Simulation summary

InAl2P3 (I-4m2), +2% biaxial strain in the (001) plane by PET-OMat-S (machine-learned potential) → strain energy Es 5.942 meV/atom, direction-averaged in-plane stress σip (positive for tension) 2.085 GPa
Zr3ZnAl2 (P4/mmm) by DFT-PBEsol → cell volume per atom 18 Å3/atom
Sr2MgLi (P4mm) by DFT (r2SCAN) → calculated Eg 0.0 eV
LiNbIrTl (F-43m) by PET-MAD-S 1.6+D3(BJ) (machine-learned potential) → cell volume per atom 16 Å3/atom
NaYO2 (P63/mmc), +1% uniaxial strain along [11-20] by DSH → calculated Eg 7.1 eV
Cu2ZnSiSe2Te2 (Fmm2), +2% uniaxial strain along [001], other dimensions held by HISS → calculated Eg 1.4 eV
BaPt4Cd (F-43m), on the lattice of BaPt4In by hybrid DFT (HSE06) → calculated Eg 0.0 eV
KCdP (P-6m2) by PBEsol+D3(BJ) → direction-averaged hole mass mh (harmonic mean) 0.196 mₑ
Hg4Se2STe (Amm2) by hybrid DFT (HSE06) → ΔE_mix vs. Amm2 Hg4S3Te and Amm2 Hg4Se3Te 4.808 meV/atom
Sn2Zn3O5 (R3m) by MS-B86bl (remark: doubtful: it includes the strain energy of another functional's geometry) → formation energy -1.0 eV per atom
TiMnTe4 (P-3m1), at 1 GPa by rVV10 (remark: without LO-TO splitting) → highest Γ-point phonon frequency 265 cm⁻¹
Sr6SnPbNF (F-43m) by DFT-PBEsol → formation energy -1.2 eV per atom